r2SCAN+rVV10 run on (100) monoclinic In3AsTe3 surface (space group Cm) (remark: may be polar) finished: specific surface energy = 0.53 J/m²
r2SCAN run on (321) cubic Sc12Co6Te surface (space group Im-3) finished: specific surface energy = 1.38 J/m²
r2SCAN run on (111) orthorhombic La3Si surface (space group Pnma) finished: specific surface energy = 0.81 J/m²
r2SCAN run on (10-10) hexagonal Nb3AsTe3 surface (space group P63/m) finished: specific surface energy = 0.73 J/m²
r2SCAN run on (211) tetragonal Nb2WB2 surface (space group P4/mbm) finished: specific surface energy = 3.41 J/m²
r2SCAN run on (10-2) monoclinic ordered NiSn0.25Ge0.75 surface (space group P21/m), nonmagnetic calculation finished: specific surface energy = 1.39 J/m²
r2SCAN run on (221) cubic Nb3Sb2Te5 surface (space group Pm-3m) finished: specific surface energy = 0.88 J/m²
r2SCAN run on (001) orthorhombic Ni5Si surface (space group Cmmm) finished: specific surface energy = 2.47 J/m²